Simulation summary

Fr$_{2}$BaSrF$_{6}$ in #225 by OFR2 -> volume 23.2 Å³/atom
Cr$_{3}$N in #182, -4.5% (0001) biaxial strain, out-of-plane dimension fixed by DFT (PBEsol) -> density of states within about 0.2 eV of the Fermi level 0.826 states/eV per atom, energy relative to the unstrained cell 97.10 meV/atom, mean in-plane stress, positive in tension -39.30 GPa
Ba$_{4}$PtP in #10 by MACE-MPA-0 (machine-learned potential) (remark: without LO-TO splitting) -> highest zone-center phonon 185 cm-1
Cs$_{2}$InCl$_{5}$ in #107 by DFT (r2SCAN) -> lowest optical phonon at the zone centre (negative if imaginary) 29.84 cm⁻¹, mean electronic relative permittivity 2.485, long-wavelength refractive index (mean over directions) 1.576, birefringence (extraordinary less ordinary index) -0.036
RbMgInCl$_{6}$ in #149, lattice parameters set to RbMgBiCl$_{6}$ values by DD-PBE0 -> computed band gap 7.15 eV
NbAg$_{2}$ in #191 by BLYP -> density of states within about 0.4 eV of the Fermi level 0.440 states/eV per atom
La$_{2}$Ag$_{3}$NiAl$_{2}$ in #156, lattice parameters set to La$_{2}$Pd$_{3}$NiAl$_{2}$ values by DFT-LDA -> density of states within about 0.2 eV of the Fermi level 0.812 states/eV per atom
Ag2CdSiTe4 in I-42m by PET-OMAD-S+D3(BJ) (machine-learned potential) -> shear modulus (Hill average) 13.56 GPa, Young's modulus (Hill average) 37.49 GPa, elastic constant C11 65.10 GPa, elastic constant C12 46.54 GPa, elastic constant C13 47.79 GPa, elastic constant C33 65.61 GPa
Cd$_{2}$OTe in #122, under biaxial strain of +3% in the (001) plane by DFT (PBEsol) -> volume 23.4 Å³/atom
Ba$_{2}$Bi$_{2}$O$_{2}$Te$_{3}$ in #12 by DFT (PBEsol) (remark: doubtful) -> static dielectric constant 36.1
LiScSSe in P3m1 by DFT (PBEsol) -> electron effective mass 0.98 m_e
Nb$_{3}$Zn$_{2}$In in #123 by hybrid DFT (HSE06) -> elastic constant C33 210.8 GPa, elastic constant C44 112.4 GPa, Poisson's ratio (Hill average) 0.306, longitudinal speed of sound in a polycrystal 5.286 km/s, transverse speed of sound in a polycrystal 2.797 km/s, elastic Debye temperature 361.6 K
Rb$_{2}$HgO$_{2}$ in #139, under biaxial strain of -1% in the (110) plane by DFT-LDA -> computed smallest direct gap 2.082 eV
GaAl$_{2}$As$_{3}$ in #44, P = 4 GPa by DFT (PBEsol) -> volume 21.9 Å³/atom
RbMgCsF$_{4}$ in #107, lattice parameters set to RbMgTlF$_{4}$ values by DFT (PBEsol) -> computed smallest direct gap 6.751 eV
rhombohedral bismuth ferrite, under biaxial strain of -2% in the (10$\bar{1}$0) plane by DSH -> computed smallest direct gap 4.205 eV, largest spin moment on one atom 4.326 μB [lab value: unstrained BiFeO3 (perovskite, R3c): ordered moment = 3.7 μB (for Fe, neutron diffraction)]